According to BLYP, Rh2 S6 Sr1 (P-31m) has an electronic density of states near the Fermi level (within about 0.2 eV) of 0.435 states/eV per atom.
According to hybrid DFT (HSE06), Cd5 Fe1 Y1 (P4/mmm) ((110) plane strained biaxially by -0.8%) (remark: not the ground state) has a computed band gap of 0.0 eV.
According to PET-OMAD-S (machine-learned potential), Al2 As1 B1 N2 (P3m1) has an incompressibility of 161 GPa.
According to BEEF-vdW, Ba2 Cu1 O6 W1 (I4/mmm) ((001) plane strained biaxially by -1%) has an electronic density of states near the Fermi level (within about 0.2 eV) of 0.068 states/eV per atom, a spin polarization near the Fermi level of 18.74 % and a maximum spin magnetic moment on a single atom of 0.602 μB.
According to DFT (r2SCAN), Fe3 Mn1 Ni1 Pd3 (Pmm2) (external pressure of 2 GPa) has an atomic volume of 13 Å³ per atom.
According to DFT-LDA, Ca1 Co1 Sb2 (P4/nmm) (external pressure of 4 GPa) has an electronic density of states near the Fermi level (within about 0.2 eV) of 0.583 states/eV per atom, a spin polarization near the Fermi level of 8.11 %, a maximum spin magnetic moment on a single atom of 0.484 μB and an element-resolved orbital moment for the most magnetic element of 0.035 μB.
At the DFT (PBEsol) level, CsGeBiCl6 (P312) shows an incompressibility of 13 GPa.
According to hybrid DFT (HSE06), Co4 Cu3 (I4/mmm) (ε_[100] = -1%, uniaxial) (remark: doubtful: the cells may be in different spin or electronic states, so their differences needn't come from the stated change) has an electronic density of states near the Fermi level (within about 0.2 eV) of 0.254 states/eV per atom, a spin polarization near the Fermi level of -27.49 % and a maximum spin magnetic moment on a single atom of 2.053 μB.
According to DFT (r2SCAN), Ca4 Se3 (R-3m) ((11-20) plane strained biaxially by +1.5%) has a unit-cell edge length c of 41.43 Å, a mass density of 3.167 g/cm^3, a mean nearest-neighbour distance of 2.968 Å, a shortest Se–X distance (X in the first shell) of 2.965 Å, a longest Se–X distance (X = first-shell neighbor) of 3.001 Å and a strain along the (11-20) plane normal of -0.832 %.
At the DFT (PBEsol) level, NpPt2Ge2 (I4/mmm) (remark: not the ground state) shows an elastic tensor component C<sub>44</sub> of 55.78 GPa and a maximum spin magnetic moment on a single atom of 3.610 μB.
According to HISS, Mn1 Pb1 Sr1 (P4/nmm) (remark: not the ground state) has a magnetization M of 1.6 μ_B/atom.
According to hybrid DFT (HSE06), HMnOI (Pmc21) (-2% biaxial strain in the (010) plane) has a magnetization M of 0.0 μ_B/atom.
According to rSCAN, β-MoB (Cmcm) (+1% biaxial strain in the (100) plane) has an electronic density of states near the Fermi level (within about 0.2 eV) of 0.439 states/eV per atom and a ⟨v<sub>F</sub>⟩ of 5.873 10⁵ m/s.
At the DFT (PBEsol) level, Co4 La2 Mg1 Zn1 (Amm2) (lattice fixed to that of Sc<sub>2</sub>Co<sub>4</sub>MgZn) shows an electronic density of states near the Fermi level (within about 0.2 eV) of 0.433 states/eV per atom.
According to MACE-MPA-0+D3(BJ) (machine-learned potential), Cu2ZnSnS4 (I-42m) (+2.25% uniaxial strain along [110], other dimensions held) has an energy difference ΔE with respect to the unstrained lattice of 3.771 meV per atom and a σ<sub>uniaxial</sub> (tensile > 0) of 2.681 GPa.
At the rMS-RPBEl level, Ba3Sr2CaO6 (C2) shows a harmonic mean of the directional hole effective masses of 2.209 m₀.